Task: estimate the r2SCAN result for the (100) surface of Sr3CaO4 (space group Imm2).
Answer: surface energy 0.7 J/m²

Task: estimate the r2SCAN result for a (011)-oriented surface of K3TbCl6 (space group P21/c).
Answer: surface energy 0.2 J/m²

Q: What does r2SCAN give for a (010)-oriented surface of Ba2BiInS5 (space group Cmc21)?
A: The surface energy is 0.5 J/m².

Task: estimate the Boltzmann equation in r2SCAN result for Na3InO3 (space group P-1).
Answer: wave-like tunneling fraction of the lattice thermal conductivity at 300 K from the Boltzmann transport equation with r2SCAN 14.74 %, κL anisotropy (max/min) at 300 K from the r²SCAN phonon BTE 1.53, lowest principal lattice thermal conductivity at 300 K from the phonon Boltzmann equation with r2SCAN force constants 2.17 W/(m K), r2SCAN BTE mode-averaged phonon linewidth normalized by frequency at 300 K 4.06 % and average κL at 300 K (BTE, r2SCAN) 2.59 W/(m K)

Q: What does r2SCAN+rVV10 give for CsBeSbSe3 (space group P21/c)?
A: The bulk modulus B0 is 15 GPa.

Q: What does HSE06 give for microcline (KAlSi3O8)?
A: The calculated direct band gap is 6.88 eV, the ρ_calc is 2.51 g/cm³ and the formation energy with respect to competing phases is -15 meV per atom.
Measurements on KAlSi3O8 (P-1) find a density of 2.55 g/cm³ (microcline, mean value for mineral).

Q: What does r2SCAN give for MnAl12 (space group Im-3)?
A: The formation energy from the elements is -0.1 eV atom⁻¹.

Task: estimate the G0W0 from r2SCAN result for ruthenium diboride (space group Pmmn).
Answer: hot-electron lifetime at 2 eV (G0W0) 5.3 fs, electron λ_inel (2 eV, G₀W₀) 3.0 nm, electron λ_inel (5 eV, G₀W₀) 1.1 nm, inelastic lifetime τ of 2 eV holes in the G0W0 approximation 7.7 fs and G0W0 hole inelastic mean free path at 2 eV 3.0 nm

Task: estimate the r2SCAN result for a (201)-oriented surface of RaRhP (space group P213).
Answer: work function Φ 2.8 eV

Q: What does rev-vdW-DF2 give for joséite-B (Bi4Te2S)?
A: The magnetic moment is 0.0 μ_B/atom.

Q: What does r2SCAN give for Sc2ZnGa5 (space group Pbam)?
A: The minimum over directions of the phonon-limited resistivity ρ at 300 K (r2SCAN, with SOC correction if any) is 10.99 micro-ohm cm.

Task: estimate the r2SCAN result for Y2Zr2N3 (space group R-3m).
Answer: formation energy from the elements -1.7 eV atom⁻¹